Q: What does r2SCAN give for a (110)-oriented surface of ScCo2Ge (Fm-3m, No. 225)?
A: The work function is 3.90 eV.

Task: estimate the r2SCAN result for a (10-14)-oriented surface of KCu4Se2 (R-3m, No. 166).
Answer: work function 4.16 eV

Task: estimate the r2SCAN result for the (121) surface of ScNiRu (Imma) (no spin).
Answer: work function 3.98 eV

Q: What does r²SCAN+rVV10 give for a (11-20)-oriented surface of CaGa5 (P6/mmm, No. 191)?
A: The work function is 4.08 eV.

Task: estimate the r²SCAN+rVV10 result for the (01-18) surface of HfNb2C2 (R-3m).
Answer: work function 3.67 eV

Q: What does r2SCAN give for a (112)-oriented surface of Nd2Ni2Al (Immm, No. 71) (without spin polarization)?
A: The work function is 3.27 eV.

Task: estimate the r2SCAN result for a (331)-oriented surface of Ni2TiIn (Fm-3m, No. 225) (without spin polarization).
Answer: work function 4.04 eV

Q: What does r2SCAN give for a (11-22)-oriented surface of LaPt4Zn6 (P-6m2, No. 187)?
A: The work function is 4.06 eV.

Task: estimate the r2SCAN result for a (10-12)-oriented surface of Ti3SiC2 (P63/mmc, No. 194).
Answer: work function 3.51 eV
In the lab, Ti3SiC2 (P63/mmc) shows a work function of 5.07 eV.

Q: What does r2SCAN give for a (10-12)-oriented surface of hexagonal WSi2 (P6222, No. 180)?
A: The work function is 4.78 eV.
Measurements on WSi2 (I4/mmm) find a work function of 4.7 eV (300 K).

Task: estimate the r2SCAN result for a (015)-oriented surface of HfNb3 (Immm, No. 71).
Answer: work function 3.77 eV

Task: estimate the r2SCAN result for the (111) surface of BaGe6 (Cmcm).
Answer: work function 3.46 eV

Q: What does r2SCAN give for a (110)-oriented surface of Zr4Sb3 (I-43d, No. 220)?
A: The work function is 3.22 eV.

Q: What does r2SCAN give for a (211)-oriented surface of Al3Si (Pm-3m, No. 221)?
A: The work function is 4.21 eV.

Q: What does r2SCAN give for the (031) surface of Zr2Ta3Ge4 (Pnma)?
A: The work function is 4.42 eV.

Q: What does r2SCAN give for a (12-1)-oriented surface of Sr8LuHf7N16 (C2/m, No. 12)?
A: The work function is 3.22 eV.

Task: estimate the r2SCAN result for the (20-21) surface of Hf3Al (P63/mmc).
Answer: work function 4.02 eV

Q: What does r2SCAN give for a (001)-oriented surface of Sc4N (C2/c, No. 15)?
A: The work function is 3.21 eV.

Task: estimate the r2SCAN result for a (201)-oriented surface of Nb2MoB2 (P4/mbm, No. 127).
Answer: work function 4.39 eV

Q: What does r²SCAN+rVV10 give for the (010) surface of Sc3S (Cmcm)?
A: The work function is 3.35 eV.

Q: What does RPBE give for the (0001) surface of Pd2Au3In3 (P-62m)?
A: The work function is 4.10 eV.

Task: estimate the r2SCAN result for a (0001)-oriented surface of ScMn6Ga2Ge4 (P-6m2, No. 187).
Answer: work function 4.59 eV

Task: estimate the r²SCAN+rVV10 result for the (113) surface of NbW (Cmmm).
Answer: work function 4.05 eV

Task: estimate the r2SCAN result for a (101)-oriented surface of CaPtAl6 (P4/mmm, No. 123).
Answer: work function 3.70 eV